According to HSE, the Si_Ga-V_Ga complex in cubic gallium monoarsenide (charge state -1, total spin 1/2, approximate point group C1) has a net spin on all the As atoms of 0.86 electrons, a net spin on all the Ga atoms of 0.14 electrons and a net spin on all the Si atoms of 0.00 electrons.
At the PBEsol on HSE06 geometries level, Fe_Ge in rutile germanium(IV) oxide (space group P4₂/mnm, No. 136) (charge +1, spin 3/2, about D2h symmetry, nucleus: O with 3 Ge at 1.87 to 1.94 Å, 4.3 Å from the atom with the most spin, mean of 2 alike) (remark: not a gapped ground state in this method) shows an isotropic ¹⁷O hyperfine coupling a of 0.14 MHz, an axial ¹⁷O hyperfine coupling b (A∥ = a + 2b) of 0.41 MHz, a quadrupole coupling eQVzz/h of ¹⁷O of 7.91 MHz and a net spin on the atom (in its Voronoi cell) of 0.001 electrons.
At the r2SCAN+rVV10 level, AlMe2(OiPr) adsorbed on α-cristobalite SiO2(101) with 4.9 F per nm² (molecularly adsorbed at 0.61 per nm²) (remark: not checked against measurements; counts from the monomer, though the vapour can be largely dimers) shows an adsorption energy (negative if bound) of -1.38 eV.
At the DD-PBE0 on HSE06 geometries level, the Ca_Ga-Mg_Ga complex in wurtzite gallium mononitride (space group P6₃mc, No. 186) (charge -1, spin 1/2, about Cs symmetry, nucleus: Ga with 4 N at 1.90 to 1.97 Å, 3.43 Å from the atom with the most spin, mean of 2 alike) (remark: the isotropic part lacks core polarization) shows an isotropic ⁶⁹Ga hyperfine coupling a of -3.65 MHz and an axial ⁶⁹Ga hyperfine coupling b (A∥ = a + 2b) of 0.42 MHz.
At the binary-encounter-Bethe (BEB) theory on G0W0 levels//ωB97X-D3(BJ) level, gaseous InMe2(NMe3) (name: dimethyl(trimethylamine)indium) (remark: not checked against measurements) shows an electron-impact ionization rate coefficient (Maxwellian electrons, kT = 2 eV) of 1.7e-15 m³/s, an electron-impact ionization rate coefficient (Maxwellian electrons, kT = 3 eV) of 8.4e-15 m³/s, an electron-impact ionization rate coefficient (Maxwellian electrons, kT = 5 eV) of 4e-14 m³/s and an electron-impact ionization rate coefficient (Maxwellian electrons, kT = 10 eV) of 1.8e-13 m³/s.
According to rev-vdW-DF2, SiBr₃N(CH₃)₂ on Si-terminated HfSi(210) (b < c < a setting) has a zero-point energy change on adsorption of 0 eV, a net Bader charge on the adsorbate of -0.13 e, a work function change on adsorption (one adsorbate per 1.07 nm²) of -0.54 eV and a highest harmonic wavenumber of the adsorbate of 3033 cm-1.
According to rev-vdW-DF2, one Al atom filling a monovacancy 3.1 Å beneath the W(100) surface has a height of Al above the clean surface's top atoms of -3.09 Å, a displacement of Al from the lattice site of 0.03 Å, a distance from Al to the nearest W of 2.73 Å, a Bader charge of Al of 1.43 e and a largest displacement of a host atom of 0.10 Å.
At the PBE0-D3(BJ)/SMD//B3LYP-D4 level, F⁻ attack on the Si-Si bond of SiH₃-SiH₃ in aqueous solution (silicon cluster model) (1 further explicit water, etchant at 1 mol/L, associative path) (remark: this method missed its lab check; the change with temperature is unreliable; rough, as its top isn't a saddle; with so few waters the barrier may be far off) shows a log10 of the Eyring rate per bond in s⁻¹ (80 °C, 1 mol/L of etchant) of 3.4.
At the HSE level, the Zr_Hf-Zr_Hf complex in monoclinic hafnium(IV) oxide (space group P2₁/c, No. 14) (charge -1, spin 1/2, about C1 symmetry, nucleus: Zr with 7 O at 2.10 to 2.27 Å, part of the defect, 3.29 Å from the atom with the most spin) (remark: hardly checked against measurements for such a metal; much of the isotropic part may be the PAW potential's error; the isotropic part is numerically unsure by about 3 MHz; the orbital term is left out, and may be large; the isotropic part lacks core polarization) shows an isotropic ⁹¹Zr hyperfine coupling a of 42.3 MHz.
According to PBEsol on HSE06 geometries, the C_N-Li_Al complex in wurtzite aluminium nitride (space group P6₃mc, No. 186) (charge -2, spin 1/2, about C3v symmetry, nucleus: Al with 1 C at 1.89 Å and 3 N at 1.89 to 1.94 Å, 1.89 Å from the atom with the most spin, mean of 3 alike) (remark: the isotropic part lacks core polarization) has an isotropic ²⁷Al hyperfine coupling a of -28.3 MHz and an axial ²⁷Al hyperfine coupling b (A∥ = a + 2b) of 1.67 MHz.
At the rev-vdW-DF2 level, a single Y atom adsorbed on graphene (remark: the same calculation in r2SCAN+rVV10 missed its lab check on barriers; assumes that the spin changes freely along the path) shows a hopping diffusion barrier in the easiest direction of 0.255 eV.
At the HSE06+D3(BJ)//r2SCAN+rVV10 level, Sb_2/ML-MoSe₂ (ML = monolayer) (adsorption only, no surface reaction) (remark: the same calculation in r2SCAN+rVV10 missed its lab check) shows an energy of the heaped or upright form less the flat-lying form of 0.18 eV.
According to rev-vdW-DF2, SiH₂I₂* on Si/Ti-terminated Ti₅Si₃(0001) (remark: this method missed its lab check; the program warned about an electronic state; an adsorbate has partly split; some starts fell apart, so it may be short-lived) has an adsorption energy (negative if bound) of -3.17 eV and a formation energy (against HI(g), SiH4(g) and H2(g)) of -4.50 eV.
At the harmonic transition-state theory on rev-vdW-DF2 level, the reaction Ru(Me-amd)2(CO)2* → Ru(Me-amd)(CO)2* + Me-amd* on Ru(0001) precovered with 12.6 Si per nm² (1.59 nm² cell, Me-amd: N,N'-dimethylacetamidinate) (remark: this method missed its lab check on clean surfaces' barriers; the surface itself rearranges; an adsorbed state may be short-lived; the layer has a lower arrangement that the search missed; the search may have missed a lower arrangement of the layer; the path may rise further; only an estimate, as no saddle converged; may be too fast, as any rise to the separated fragments isn't counted) shows a log10 of the forward rate constant in s⁻¹ (200 °C) of 12.4, a log10 of the forward rate constant in s⁻¹ (300 °C) of 12.4 and a log10 of the forward rate constant in s⁻¹ (400 °C) of 12.4.
At the HSE06 on r2SCAN geometries level, an O atom (bonded to 2 In, 1 Ga and 1 Zn at 1.98 to 2.27 Å) in amorphous In-Ga-Zn-O (In:Ga:Zn = 2:1:2) (quenched structure 7, no defects) (remark: such values missed their lab check; a learned potential made the glass) shows a quadrupole coupling C_Q of ¹⁷O of -2.30 MHz.
According to rev-vdW-DF2, PF₃-precovered Mo(110) (3.6 PF₃ per nm²) with adsorbed CH₃ (A = 1.12 nm²) has a net Bader charge on the adsorbate of -0.45 e, a work function change on adsorption of 0.05 eV and a highest harmonic wavenumber of the adsorbate of 2862 cm-1.
According to r²SCAN, an As dangling bond (backed by two Ga) with Se in place of the As near the interface of Al2O3 on As-terminated GaAs(001) (0.7 Å into the GaAs from interface 1, the upper As-terminated (001) face of GaAs against Al2O3) (remark: one site in one model; shallow levels aren't counted) has a stable charge across the gap of GaAs of 0.00 e.
At the HSE06 + transition-state theory with r2SCAN prefactors level, Cl on O's site in amorphous In-Ga oxide (In:Ga = 1:2) (mean over sites) (remark: a learned potential made the glass; not checked against measurements; a lower hop is often missed; one hop doesn't show how mobile it is) shows a log10 of the lowest-barrier hop's rate per second (charge +1, Cl moves to another place, at 100 °C) of -12.8, a log10 of the lowest-barrier hop's rate per second (charge +1, Cl moves to another place, at 250 °C) of -5.2 and a log10 of the lowest-barrier hop's rate per second (charge +1, Cl moves to another place, at 400 °C) of -1.0.
At the B3LYP-D4/C-PCM level, the third TS of the aqueous Hf(OH)₃-OHf(OH)₃ + HF reaction (Hf-O bond-breaking pathway, cluster model of HfO₂) (1 further explicit water, etchant at 1 mol/L, a path on which the metal first binds the new group; at this point: Hf-O breaks) shows a Hf-O distance (bond to the leaving group) of 3.185 Å and a magnitude of the imaginary frequency of 106 cm-1.
At the HISS level, H interstitial near the amorphous La₂O₃/amorphous SiO₂ interface (z = 5.5 Å into a-La₂O₃ (z = 0 at interface 1), bonding neighbors: q = +2, 1 La + 1 O, and q = -1, 4 La) (remark: one site in one model; the glass itself may hold the carrier; includes a wider rearrangement of the stack; not converged with the cell's size; its depth differs with its charge; the same calculation in HSE06 missed its lab check) shows a transition level above valence band of amorphous La2O3 (+2/+1) of 0.54 eV.
At the HSE level, O interstitial near the m-ZrO₂(001)/a-SiO₂ interface (2.4 Å into the monoclinic ZrO2 from interface 1, bonded to 1 O at charge +2, bonded to 1 Si + 1 Zr at charge -2) (remark: one site in one model; includes a wider rearrangement of the stack; the defect moves or rebonds away from this site; not converged with the cell's size; its depth differs with its charge; this method missed its lab check; includes rebonding) shows a mass-weighted displacement ΔQ between the charge states (+2/0) of 25.8 amu^½ Å.
According to HSE06-D3(BJ)//r2SCAN+rVV10, the reaction O-H* + O-InMe2* → (O)2InMe* + CH4 (later ligand exchange; following O-H* + InMe3 → O-InMe2* + CH4; the grafted In is bonded to one O and one OH of the surface) on Si(100)-(2×1), with one OH and one H on each dimer, and every OH on the same side of the row (1.18 nm² cell) (remark: r2SCAN+rVV10 missed its lab check on barriers) has an activation barrier of 1.16 eV and a reverse barrier (from the adsorbed products) of 1.29 eV.
According to r²SCAN, an O vacancy complexed with NH near the m-HfO₂(001)/a-SiO₂ heterointerface (d_int = 2.0 Å (in a-SiO₂, from interface #1)) (remark: one site in one model; the same calculation in HSE06 missed its lab check) has a transition level above valence band of monoclinic HfO2 (+3/+1) of 1.01 eV and a transition level above valence band of monoclinic HfO2 (+1/0) of 1.15 eV.
At the PBE0-D3(BJ) on r2SCAN+rVV10 geometries level, the reaction Si-N + CH3OH → Si-OCH3 + H-N of one molecule with one Si-N bond in Si₄₀O₄₀N₁₈C₁₀H₁₄ model of amorphous SiOCN with 11 at.% hydrogen (one site selected as typical, initial bond length 1.72 Å, attacked Si linked to 2 O and 2 N, leaving-group N to 3 Si at 122° and 127° to the bond being broken) (remark: the glass is a bond-switching model) shows a calculated gap of the cell at Γ (before the molecule comes) of 6.04 eV and a calculated gap of the cell at Γ (with the molecule beside it, before it reacts) of 6.08 eV.